Simulation summary

r²SCAN ΔSCF on r²SCAN+rVV10 geometries run on F-terminated m-HfO2(-111) (18.3 F nm⁻²), surface Hf atom (bonded to 3 O and 3 F, and to Cl of the adsorbate; 2.2 Å below the adsorbate-free surface's top heavy atom) beside intact adsorbed SiMe3Cl, at a coverage of 0.76/nm² (remark: its lab check passed, but had no case like this; the surface is metastable, as it has a lower form; its calibration, in a metal, may not carry over; a bond of the surface opens; less sure for a transition metal in a compound) finished: Hf 4f7/2 core-level binding energy (CLBE, from the surface's pre-adsorption vacuum level, aligned to one measured peak) = 24.67 eV
HSE06 ΔSCF on r²SCAN+rVV10 geometries run on α-cristobalite SiO2(101) with 4.9 Q³ silanols/nm², Hf atom (in CHCl2HfO2; bonded to 2 O and 2 Cl, and to 2 O of the surface) of the adsorbed product of the step O-HfCl3* + HCOOH → O-HfCl2(O2CH)* + HCl (earlier: HfCl4 binds at O-H and loses Cl as HCl), at a coverage of 0.61/nm² (remark: its lab check passed, but had no case like this; its calibration, in a metal, may not carry over; the product may have lower forms; less sure for a transition metal in a compound) finished: Hf 4f7/2 core-level binding energy (CLBE, from the surface's pre-adsorption vacuum level, aligned to one measured peak) = 23.41 eV